DFT results

With MACE-MPA-0 (machine-learned potential), we obtain for a two-dimensional structure of Ga₂In₆Se₆TeS a mixing energy relative to isostructural In₃GaSe₃S and In₃GaSe₃Te sheets of -0.719 meV/atom.